PET-OMat-S (machine-learned potential) run on NdLaCrGa6 in F-43m (remark: without LO-TO splitting) finished: top zone-centre optical mode = 231 cm⁻¹